{"formula": "(110)-oriented orthorhombic AsCoMg surface", "sg": "#62", "case": "5.0-Å-thick slab", "xc": "r2SCAN", "average nearest-neighbor distance [Å]": 2.414, "film thickness t from the outermost nuclear positions [Å]": 4.744, "smallest interatomic separation [Å]": 2.242}
{"formula": "monoclinic Mo2S6W", "sg": "#8", "case": "nanosheet, 1L", "xc": "r2SCAN+D3(BJ)", "average nearest-neighbor distance [Å]": 2.401, "vertical distance between the top and bottom atoms [Å]": 3.112, "lattice parameter a [Å]": 5.495}
{"formula": "(001)-oriented orthorhombic In2PdSc surface", "sg": "#63", "case": "14.5-Å-thick slab", "xc": "r2SCAN", "average nearest-neighbor distance [Å]": 2.779, "film thickness t from the outermost nuclear positions [Å]": 13.63, "smallest interatomic separation [Å]": 2.675}
{"formula": "(101)-oriented tetragonal AlCr4V surface", "sg": "#123", "case": "8.2-Å-thick slab", "xc": "PBEsol", "average nearest-neighbor distance [Å]": 2.335, "film thickness t from the outermost nuclear positions [Å]": 6.877, "smallest interatomic separation [Å]": 2.147}
{"formula": "(010)-oriented orthorhombic HfPd4Pt3 surface", "sg": "#71", "case": "9.9-Å-thick slab", "xc": "r2SCAN", "average nearest-neighbor distance [Å]": 2.725, "film thickness t from the outermost nuclear positions [Å]": 8.080, "smallest interatomic separation [Å]": 2.664}
{"formula": "(001)-oriented tetragonal Mo2Nb surface", "sg": "#139", "case": "9.5-Å-thick slab", "xc": "r2SCAN", "average nearest-neighbor distance [Å]": 2.670, "film thickness t from the outermost nuclear positions [Å]": 7.658, "smallest interatomic separation [Å]": 2.654}
{"formula": "monoclinic tantalum diarsenide (TaAs2)", "sg": "#12", "case": "(010) surface, 5.1-Å-thick slab", "xc": "r2SCAN", "average nearest-neighbor distance [Å]": 2.572, "film thickness t from the outermost nuclear positions [Å]": 3.766, "smallest interatomic separation [Å]": 2.438}
{"formula": "(11-20)-oriented hexagonal GeMg4Rh2Sn surface", "sg": "#187", "case": "11.0-Å-thick slab", "xc": "r2SCAN", "average nearest-neighbor distance [Å]": 2.642, "film thickness t from the outermost nuclear positions [Å]": 9.504, "smallest interatomic separation [Å]": 2.358}
{"formula": "CoPtCu2", "sg": "I4/mmm", "case": "(100) surface, 7.3 Å film", "xc": "r2SCAN", "average nearest-neighbor distance [Å]": 2.546, "film thickness t from the outermost nuclear positions [Å]": 5.429, "smallest interatomic separation [Å]": 2.532}
{"formula": "EuPd3", "sg": "Pm-3m", "case": "(111) surface, 7.1 Å film", "xc": "PBEsol", "average nearest-neighbor distance [Å]": 2.821, "film thickness t from the outermost nuclear positions [Å]": 5.203, "smallest interatomic separation [Å]": 2.799}
{"formula": "Zr5S2", "sg": "C2/c", "case": "(001) surface, 15.9 Å film", "xc": "r2SCAN", "average nearest-neighbor distance [Å]": 2.606, "film thickness t from the outermost nuclear positions [Å]": 14.86, "smallest interatomic separation [Å]": 2.554}
{"formula": "Hf3Pd2Ru", "case": "(110) surface slab, ca. 9 Å thick, outermost palladium exchanged for platinum", "xc": "PBEsol", "average nearest-neighbor distance [Å]": 2.711, "vertical distance between the top and bottom atoms [Å]": 6.977, "minimum distance d_min from a substitution site to any atom in the rest of the slab [Å]": 2.669}
{"formula": "cherepanovite (rhodium monoarsenide)", "case": "(100) surface, 11.2-Å-thick slab", "xc": "r2SCAN", "average nearest-neighbor distance [Å]": 2.421, "film thickness t from the outermost nuclear positions [Å]": 10.63, "smallest interatomic separation [Å]": 2.383}
{"formula": "Zr2Ti3Ni2", "sg": "C2/m", "case": "(110) surface, 14.3 Å film", "xc": "r2SCAN", "average nearest-neighbor distance [Å]": 2.461, "film thickness t from the outermost nuclear positions [Å]": 12.89, "smallest interatomic separation [Å]": 2.350}
{"formula": "C2NZr3", "case": "(10-10) surface slab, roughly 8 Å in thickness, a {211} face of the cubic parent, outermost carbon substituted with boron", "xc": "PBEsol", "average nearest-neighbor distance [Å]": 2.238, "vertical distance between the top and bottom atoms [Å]": 7.867, "minimum distance d_min from a substitution site to any atom in the rest of the slab [Å]": 2.313}
{"formula": "Mg2PdSn2", "case": "(101) film, about 9 Å thick (on the ordered crystal's own axes), with Cd for the outermost Mg", "xc": "PBEsol", "average nearest-neighbor distance [Å]": 2.701, "vertical distance between the top and bottom atoms [Å]": 7.823, "minimum distance d_min from a substitution site to any atom in the rest of the slab [Å]": 2.750}